DFT results

| Formula | Symmetry | Case | Theory | Remark | Result |
|---|---|---|---|---|---|
| Mo2S3Se | P3m1, trigonal | - | PBE+D3(BJ) | - | Γ-point frequency of the computational cell's topmost phonon branch 461.4 cm⁻¹ |
| intermetallic CrMo | Cmme, orthorhombic | 2/2 superlattice | DFT-PBEsol | - | mean atomic volume 13.4 Å³ per atom |
| vanadium tin sulfide VSnS4 | P-3m1, trigonal | - | DFT-PBE | - | density of states within about 0.4 eV of the Fermi energy 0.404 states/eV per atom; spin polarization near E_F 79.80 %; highest spin magnetic moment among all atomic sites 1.405 μB |
| MoSTe | - | ultrathin sheet, bilayer, parallel stacking, S above a hollow site | DFT (LDA) | doubtful | electron affinity χ 3.54 eV |